First-principles data

CoP₂ (space group P2₁/c), (010) face, film thickness 11.1 Å by DFT-PBE → ⟨d_NN⟩ 2.179 angstrom, slab thickness between the outermost nuclei 9.773 angstrom, minimum nearest-neighbour distance 2.105 angstrom
orthorhombic-I HfO2 (space group Pbca), (001) surface, 5.0 Å film by DFT-PBEsol → ⟨d_NN⟩ 1.993 angstrom, slab thickness between the outermost nuclei 4.186 angstrom, minimum nearest-neighbour distance 1.934 angstrom
alpha-SSn, nanosheet, 3-layer by rVV10 → ⟨d_NN⟩ 2.658 angstrom, vertical distance between the top and bottom atoms 14.43 angstrom, average interlayer spacing 5.758 angstrom
ordered Hf₀.₅Ti₀.₅SSe (space group P2/m), nanosheet, 1 ML by r2SCAN+D3(BJ) → ⟨d_NN⟩ 2.500 angstrom, vertical distance between the top and bottom atoms 3.120 angstrom, a 3.596 angstrom, lattice parameter b 6.222 angstrom